DFT results

Calculations on the (10-11) surface of Bi4Ru3IrO14 (space group R-3m) with r2SCAN yield a surface energy of 0.94 J/m².

Calculations on a Zr2Nb(10-11) slab (space group P-3m1, trigonal) with r2SCAN yield a surface energy of 1.68 J/m².

Calculations on an YOF(010) slab (space group P2/c, monoclinic) with r2SCAN yield a surface energy of 1.07 J/m².

With r2SCAN, we obtain for FeCoNi2 (space group I4/mmm, tetragonal) a formation energy of -0.10 eV per atom.

Calculations on chalcopyrite-type BeSiP2 with TASK yield a computed excess of the least direct gap over the band gap in TASK of 0.00 eV.

Calculations on VZn2 (space group P63/mmc) with r2SCAN yield a magnetic moment of 0.00 μB per atom.

With r2SCAN, we obtain for Cu9Al3Ge (space group P-43m) a magnetic moment of 0.00 μB per atom.

With strained cells' stresses (r2SCAN), we obtain for Lu2Al3C3N (space group P6_3/mmc, hexagonal) (temperature: 900, bands: hse06, carriers: electrons, doping: 19) a longitudinal modulus, as AMSET was given it of 379 GPa.

Calculations on Sr3Lu4O9 (space group R32, rhombohedral) with r2SCAN yield a computed least direct gap of 3.52 eV.

With linear response in r2SCAN, we obtain for SrCu2Ga (space group R-3m, rhombohedral) an electron-phonon coupling λ in r2SCAN of 0.44.

Calculations on MgNiO2 (space group R-3m, rhombohedral) with r2SCANh yield a volume of 9.1 Å³ per atom.

Calculations on CuCoO2 (space group P6_3/mmc, hexagonal) (temperature: 300, mass of: Co, mass: 27.0) with Boltzmann equation in r2SCAN+U, with Co's mass set to 27 yield a share of the lattice thermal conductivity that is tunnelling between modes at 300 K by the Boltzmann equation in r2SCAN+U, with one element's mass changed of 0.11 %, a share of the heat-carrying phonons' scattering that is by four-phonon collisions at 300 K by the Boltzmann equation in r2SCAN+U, with one element's mass changed of 9.7 %, a free path beyond which half of the heat is carried at 300 K by the Boltzmann equation in r2SCAN+U, with one element's mass changed of 132.2 nm, a lattice thermal conductivity along a at 300 K by the Boltzmann equation in r2SCAN+U, with one element's mass changed of 125.18 W/(m K), a lattice thermal conductivity along b at 300 K by the Boltzmann equation in r2SCAN+U, with one element's mass changed of 125.18 W/(m K) and a lattice thermal conductivity along c at 300 K by the Boltzmann equation in r2SCAN+U, with one element's mass changed of 104.86 W/(m K).

Calculations on B2CS (space group I-42d, tetragonal) with strained cells' levels (r2SCAN, without spin-orbit coupling) yield a holes' deformation potential of 3.6 eV.

Calculations on zinc-blende GaN (space group F-43m, cubic) with G0W0 with the Wannier-Mott model (from r2SCAN) yield an energy of the lowest direct exciton by G0W0 and the Bethe-Salpeter equation of 3.27 eV.

With r2SCAN, we obtain for the (201) surface of NaY2Mg2AsS4 (space group C2/m) a surface energy of 0.58 J/m².

With AMSET (on HSE06's bands), we obtain for CsZnInAs2 (space group Pnma, orthorhombic) (wavelength: 940, thickness: 600, diameter: 5, bias: 1.2, gap: HSE06, bands: hse06) a mobility of electrons in the photodiode of 1707.5 cm²/(V s) and a mobility of holes in the photodiode of 148.3 cm²/(V s).

Calculations on the (010) surface of Cs2LuGaO4 (space group P1) with r2SCAN yield a surface energy of 0.73 J/m².

With r2SCAN, we obtain for TaNbFeOsSb2 (space group Pmm2, orthorhombic) a formation energy of -0.27 eV per atom.

With HSE06 with spin-orbit coupling where it matters, at 300 K, we obtain for ZnGa2GeN4 (space group Pmn21) a density-of-states mass of the electrons in HSE06 of 0.21 mₑ.

With r2SCAN+U, we obtain for AgPb2Mg2V3O12 (space group I4_1/acd, tetragonal) (temperature: 300) a share of the heat-carrying phonons' scattering that is by four-phonon collisions at 300 K by the Boltzmann equation in r2SCAN+U of 15.8 % and a free path beyond which half of the heat is carried at 300 K by the Boltzmann equation in r2SCAN+U of 2.8 nm.

Calculations on KZnGaAl2P4 (space group P3m1, trigonal) (temperature: 300) with Boltzmann equation in PET-MAD, on a structure that the potential relaxed and DFT didn't yield a mean lattice thermal conductivity at 300 K by the Boltzmann equation in a learned potential of 12.72 W/(m K), a lattice thermal conductivity in its best direction at 300 K by the Boltzmann equation in a learned potential of 18.00 W/(m K), a lattice thermal conductivity in its worst direction at 300 K by the Boltzmann equation in a learned potential of 2.15 W/(m K), a ratio of the best direction's lattice thermal conductivity to the worst's at 300 K by the Boltzmann equation in a learned potential of 8.38, a mean lattice thermal conductivity with one isotope of each element at 300 K by the Boltzmann equation in a learned potential of 13.27 W/(m K) and a mean width of the phonons, as a share of their frequency, at 300 K by the Boltzmann equation in a learned potential of 0.72 %.

Calculations on CaZn2Sb2 (space group P-3m1) with r2SCAN+rVV10 yield a bulk modulus of 53 GPa.

Calculations on MgZr3N (space group Pm-3m, cubic) with r2SCAN yield a density of 5.62 g/cm³, an energy above competing phases of 34 meV/atom, a cohesive energy of 5.52 eV/atom and a states at Fermi level of 0.46 per eV per atom.

Calculations on Ba2Sr3P3H (space group C2/m) with r2SCAN yield a bulk modulus of 39 GPa.

With r2SCAN, we obtain for CuAuAl2Te4 (space group I-42m, tetragonal) an electronic permittivity by r2SCAN of 9.37.

Calculations on Al2Si2O7 (space group C2/c, monoclinic) with r2SCAN yield a formation energy of -3.15 eV per atom. In the lab, Al2Si2O7 (metakaolinite) shows a formation enthalpy of -792.7 kcal/mol (298 K).

With HSE06, we obtain for BaLaY3Si3O13 (space group P-3, trigonal) a computed least direct gap of 6.09 eV and a computed band gap with spin-orbit coupling of 6.09 eV.

Calculations on Sc5Pt2Au3Sn3Bi2 (space group Imm2) (temperature: 300, bands: hse06, carriers: holes, doping: 19) with r2SCAN's bands fitted to HSE06's (with spin-orbit coupling) yield a band gap of the bands used, in HSE06 with spin-orbit coupling of 0.28 eV.

Calculations on MgGeSe2 (space group R-3m, rhombohedral) with r2SCAN yield a bulk modulus of 64 GPa.

With PBE0, we obtain for NaAlSi6O(CN2)4N6 (space group P2_1, monoclinic) a computed least direct gap of 6.55 eV, a density of 2.20 g/cm³ and an energy above competing phases of 67 meV/atom.

Calculations on MnCo2Al3 (space group P-3m1, trigonal) (double counting: fixed, bands: r2scan, kelvin: 600) with r2SCAN+DMFT at 600 K with a fixed double counting yield a resistivity's change with a tenth of the assumed scattering rate of 27 % and a paramagnet's electronic thermal conductivity at 600 K by DMFT of 11.0 W/(m K).

Calculations on NOF3 (space group P6_3mc, hexagonal) with HSE06 yield a computed least direct gap of 7.65 eV.